DFT results

| formula | case | theory | filled surface states above valence top [eV] | empty surface states below conduction bottom [eV] | tensile surface stress averaged over directions [N/m] |
|---|---|---|---|---|---|
| double perovskite Y2NiMnO6(111) | terminated by 3 O, with O beneath | r2SCAN+U | 0.47 | 0.51 | 1.3 |
| M-type GdTaO4(110) | GdO-terminated, with O beneath | r2SCAN meta-GGA | 0.13 | 0.29 | 1.7 |